Computed values

Lu15TaW7TcO48 (P1)
functional: r²SCAN
bulk modulus B: 178 GPa

Y2O2(CN2) (P-3m1)
functional: r²SCAN+rVV10
density: 4.30 g/cm^3
decomposition energy ΔE_d (compound minus competing phases): -65 meV per atom
atomisation energy per atom: 6.97 eV/atom